Simulation summary

BaZr(BO3)2 (R-3) by r²SCAN → theoretical band gap 4.87 eV
CaTa2O6 (Pnma), start: r²SCAN by GW (G₀W₀@r2SCAN) → theoretical band gap 5.56 eV; vs measured: CaTa2O6 (phase not stated): band gap = 4.0 eV
LiCuS (Cmcm) by r2SCAN+D4 → theoretical band gap 1.98 eV; vs measured: LiCuS (phase not stated): optical gap = 2.5 eV (assuming forbidden direct transition, sputtered film, optical transmission and reflection)
Ge2(OH)Br (Cm) by HSE06 → theoretical band gap 0.98 eV
Li2Pt3Al6 (P-3m1) by PBEsol → theoretical band gap 0.00 eV
La5ThIn2 (I4/mmm) by r²SCAN → theoretical band gap 0.00 eV
P8O17 (Pm) by r²SCAN → theoretical band gap 3.26 eV
InSnTeI (Pmn21) by HSE06 → theoretical band gap 1.30 eV